DFT results

| compound | space group | theory | result |
|---|---|---|---|
| Zr6IrBi2 | P-62m | r2SCAN meta-GGA | crystallographic density Dx 9.44 g/cm^3; energy relative to competing phases -43 meV per atom; cohesive energy 5.67 eV atom⁻¹; electronic density of states at the Fermi level N(EF) 0.60 per eV per atom |
| hexagonal ordered Sr0.5Ca0.5As | P63/mmc, No. 194 | r2SCAN meta-GGA | crystallographic density Dx 4.00 g/cm^3; energy relative to competing phases -9 meV per atom; cohesive energy 3.70 eV atom⁻¹ |